DFT results

Q: What does DFT-r2SCAN give for trigonal CoMn6Nb4Si in P-3m1?
A: The ΔHf is -0.20 eV per atom.

Task: estimate the r²SCAN+rVV10 result for tetragonal VSCl in I4_1md.
Answer: ΔHf -1.27 eV per atom

Q: What does r²SCAN+U give for FeO3 in C2/m?
A: The ΔHf is -0.62 eV per atom.

Task: estimate the r²SCAN+rVV10 result for trigonal Ga2PtCoTe6 in P-3m1.
Answer: ΔHf -0.32 eV per atom